DFT results

IrCo (space group P4/mmm, no. 123) was studied in r2SCAN, where its largest local moment equals 1.99 μ_B, its Js equals 0.00 T, its absolute value of the spin polarization at EF equals 0.00 % and its energy gain of the FM state over the most stable alternative spin configuration equals -66.1 meV per magnetic atom.
Within r2SCAN, Zn₄NiMn₂Ba₂Ge₃As₂ (space group I4/mmm, no. 139) is found to have a net magnetic moment μ of 0.0 Bohr magnetons per atom.
Within r²SCAN+rVV10, AgAsSe₃ (space group P2₁/c, no. 14) is found to have a calculated density of 5.29 g/cm³, a formation energy with respect to competing phases of 30 meV atom⁻¹ and a cohesive energy of 2.96 eV/atom.
CoY (space group R3̄m, no. 166) was studied in r2SCAN, where its elastic shear modulus equals 26 GPa and its Young's modulus (Y) equals 68 GPa.